Formula	Case	Method	Remark	Result
AlCl2F on the Al-terminated (110) surface of Al3Ta	-	optB88-vdW//rev-vdW-DF2	the same calculation in rev-vdW-DF2 missed its lab check on binding energies	Gibbs free energy change on adsorption (harmonic) at 200 °C and 10 Pa -1.07 eV; Gibbs free energy change on adsorption (harmonic) at 300 °C and 10 Pa -0.81 eV; Gibbs free energy change on adsorption (harmonic) at 400 °C and 10 Pa -0.55 eV
reaction Ti(NH2)CpCl2* → Ti(NH2)CpCl* + Cl* on N/Ti-terminated TiN(100)	-	r²SCAN+rVV10//rev-vdW-DF2	this method puts whole depositions too far uphill	reaction energy relative to isolated adsorbed species, without coadsorbate interactions -0.21 eV
B in place of Si at the Σ3 (112)[1-10] symmetric tilt boundary of CaF2-structure CoSi2	substituting for Si 2.2 Å from the boundary plane, one solute atom per 1.04 nm²	r2SCAN	not checked against measurements	bulk-to-segregation-site energy difference for the solute, substitutional in bulk CoSi2 as reference (negative = exothermic segregation) -0.41 eV
the reaction MoCp2Cl2* + Al(CH3)3* → MoCp2Cl* + Al(CH3)3Cl* on Mo(110)	-	harmonic transition-state theory on optB88-vdW//rev-vdW-DF2	the same calculation in rev-vdW-DF2 missed its lab check on barriers; a pose with a barely broken bond is lower; the barrier may be far too high, as the path may not begin at the reactant's lowest pose; DFT didn't follow the whole path	log10 of the backward rate constant in site⁻¹ s⁻¹ at 300 °C and unit coverages -15.6